* reaction Ru(chd)(CO)3* → Ru(chd)(CO)2* + CO* on Ru(10-15) precovered with 1.2 chd per nm², 1.69 nm² cell, chd: 1,3-cyclohexadiene: optB88-vdW//rev-vdW-DF2 (remark: the same calculation in rev-vdW-DF2 missed its lab check on clean surfaces' barriers) E_a,app (from the gas-phase reactant) -3.47 eV, ΔE_a,app (covered − clean), with gas-phase reference states 0.25 eV
* elementary step Mo((CH₃)₃CN)2Cl₂* → Mo((CH₃)₃CN)Cl₂* + (CH₃)₃CN* on an Si-precovered (11.4 nm⁻²) Mo(110) slab, surface cell area 1.75 nm²: optB88-vdW//rev-vdW-DF2 (remark: the same calculation in rev-vdW-DF2 missed its lab check on clean surfaces' barriers; the barrier may be too high, as the path starts above the reactants' lowest state; the surface itself rearranges) E_a,app (from the gas-phase reactant) -1.63 eV
* reaction Cu(hfac)(cod)* → Cu(cyclo[CH2CH2CHCHCH2CHCHCH])(hfac)* + H* on Al-terminated θ-CuAl2(001) precovered with 1.6 hfac per nm², 1.83 nm² cell, cod: 1,5-cyclooctadiene, hfac: hexafluoroacetylacetonate: optB88-vdW//rev-vdW-DF2 (remark: the same calculation in rev-vdW-DF2 missed its lab check on clean surfaces' barriers; the barrier may be far too high, as the path may not begin at the reactant's lowest pose; the surface itself rearranges; the layer rearranges into a higher form than its reference, and a lower one may exist; the barrier may be too low, as DFT didn't follow the whole path) E_a,app (from the gas-phase reactant) -1.18 eV
* the reaction Ir(C2H4)2(Cp)* → Ir(cyclo[CCHCHCHCH])(C2H4)2* + H* on Ir(211) precovered with 7.7 O per nm², 1.82 nm² cell: optB88-vdW//rev-vdW-DF2 (remark: the same calculation in rev-vdW-DF2 missed its lab check on clean surfaces' barriers; any barrier to entering the layer is left out) E_a,app (from the gas-phase reactant) -1.30 eV
* decomposition of CH₃CH₂OH* into CH₃CHOH* and H* over Rh(111) with MeCp preadsorbed at 1.9 × 10¹⁴ cm⁻², surface cell area 1.57 nm²: optB88-vdW//rev-vdW-DF2 (remark: the same calculation in rev-vdW-DF2 missed its lab check on clean surfaces' barriers; any barrier to entering the layer is left out) E_a,app (from the gas-phase reactant) 0.02 eV
* dissociation of adsorbed SiH₂I₂ into adsorbed SiH₂I and I on Ni/Si-terminated NiSi(111) with 7.8 preadsorbed Ni atoms per nm², surface cell area 1.16 nm²: RPBE//rev-vdW-DF2 (remark: the path may rise further; only an estimate, as no saddle converged; further bonds break past the saddle) E_a,app (from the gas-phase reactant) -2.42 eV